We ran r2SCAN on Fe13Co2 in C2/m and found that its formation enthalpy is -0.1 eV per atom.
When Y2Sc2Ga2O in I4/mmm is calculated with r²SCAN+rVV10, the crystallographic density Dx is 5.00 g/cc, the energy relative to competing phases is -66 meV per atom, the cohesion energy is 5.20 eV per atom and the D(EF) is 0.22 per eV per atom.
We ran r²SCAN+rVV10 on tetragonal KCd2Sb2(103) surface in I4/mmm and found that its electron work function is 3.8 eV.
We ran r²SCAN+rVV10 on GeSeS in P21/c and found that its mean atomic volume is 26 Å^3/atom.
We ran a search for surface states (r²SCAN) on tetragonal AgZn2AlS4 in I-42m (face: (1 1 0)) and found that its calculated total extent of surface states into the band gap is 0.06 eV, its calculated extent of occupied surface states into the band gap is 0.06 eV and its calculated intrusion of empty surface bands into the bulk gap is 0.00 eV.
We ran r²SCAN+U on MnCr2O4 in Fd-3m and found that its minimum site-exchange energy of two unlike atoms is 2.43 eV.
We ran DD-RSH-CAM with spin-orbit coupling on Mg2GeO4 in Pnma and found that its offset of the lowest direct gap above the band gap calculated with DD-RSH-CAM is 0.00 eV.
When cubic cesium potassium antimonide in Fm-3m is calculated with a fit to the RPA's screening (on r²SCAN's bands), the inverse screening length is 1.07 Å⁻¹.
We ran r²SCAN, averaged at 300 K, over all directions on tetragonal ordered CaHg0.5Zn0.5S2 in I-42m and found that its direction-averaged hole mass is 2.40 m₀.
When the (0001) surface of Mn2GaC MAX phase in P63/mmc (slab: large) is calculated with RPBE, the DFT (RPBE) adsorption energy for O* is -0.725 eV.
We ran r²SCAN+U on V5O9 in P1 and found that its shear modulus is 90 GPa and its tensile modulus is 234 GPa.
We ran r2SCAN on tetragonal ErZnAsSe in P4/nmm and found that its crystallographic density Dx is 6.74 g/cc, its energy relative to competing phases is 144 meV per atom and its D(EF) is 0.25 per eV per atom.